Simulation summary

We ran HSE06 hybrid DFT on a Sc(Ba) center (site 3 of 3) in hexagonal perovskite Ba5Nb4O15 (1 in every 5 substituted) and found that its calculated widest gap near the Fermi level is 3.526 eV and its calculated gap between filled and empty levels is 0.000 eV. As measured, undoped Ba5Nb4O15 (layered perovskite, P-3m1) has a band gap of 3.85 eV. We ran HSE06 hybrid DFT on a neutral v(U) center in rhombohedral UCaO4 (24-atom supercell) (remark: doubtful) and found that its calculated widest gap near the Fermi level is 0.922 eV. When wurtzite ZnS is calculated with HSE06 hybrid DFT, the calculated widest gap near the Fermi level is 3.441 eV and the calculated gap between filled and empty levels is 3.441 eV. As measured, it has a band gap of 3.91 eV (2H, 2 K, gap at Gamma). We ran HSE12 on a neutral In(Ge) center in CdIn2GeO6 in R3 (40-atom supercell) and found that its calculated widest gap near the Fermi level is 2.772 eV, its calculated gap between filled and empty levels is 0.000 eV, its net spin moment of the cell is 1 μB and its largest spin moment on one atom is 0.148 μB.